monoclinic WYN₃ in C2/c, no. 15, (001) facet, slab thickness = 11.6 Å
functional: DFT (r2SCAN)
surface energy: 1.73 J m⁻²

trigonal Cd₂MgSe₃ in P3̄m1, no. 164, (101̄0) facet, slab thickness = 10.3 Å
functional: DFT (LDA)
remark: doubtful: it includes the strain energy of another functional's geometry
surface energy: 0.77 J m⁻²

tetragonal Ni₂PtFe in I4/mmm, no. 139, (100) facet, slab thickness = 3.6 Å
functional: DFT (PBEsol)
surface energy: 2.50 J m⁻²

Sc2TeSe in P63/mmc, (11-20) surface, 3.9 Å film
functional: hybrid DFT (HSE06)
remark: doubtful: it includes the strain energy of another functional's geometry
surface energy: 0.55 J m⁻²

YScCu2O4 in P-3m1, (11-20) surface, 8.4 Å film
functional: MACE-MPA-0+D3(BJ) (machine-learned potential)
surface energy: 1.22 J m⁻²

Sc2ZnAl in P4/mmm, (110) surface, 7.0 Å film
functional: PET-MAD-S 1.6 (machine-learned potential)
surface energy: 1.49 J m⁻²

Y7Pd2S2 in Imm2, (010) surface, 7.4 Å film
functional: r2SCAN+SOC
remark: doubtful: it includes the strain energy of another functional's geometry
surface energy: 1.44 J m⁻²

MnFe2Pt8 in C2/m, (100) surface, 13.3 Å film
functional: hybrid DFT (HSE06)
remark: doubtful: it includes the strain energy of another functional's geometry
surface energy: 2.06 J m⁻²

orthorhombic Si₃C₂Ge in Pmn2₁, no. 31, (110) facet, slab thickness = 8.9 Å
functional: DFT (PBEsol)
surface energy: 1.83 J m⁻²

KHfO3 in C2/c, (010) surface, 11.4 Å film
functional: hybrid DFT (HSE06)
remark: doubtful: it includes the strain energy of another functional's geometry
surface energy: 1.33 J m⁻²

monoclinic V₅TaC₆ in C2/m, no. 12, (010) facet, slab thickness = 13.3 Å
functional: MS1
remark: doubtful: it includes the strain energy of another functional's geometry
surface energy: 3.08 J m⁻²

tetragonal VTiTa₃C₅ in I4mm, no. 107, (110) facet, slab thickness = 4.4 Å
functional: PET-OMAD-S (machine-learned potential)
surface energy: 1.80 J m⁻²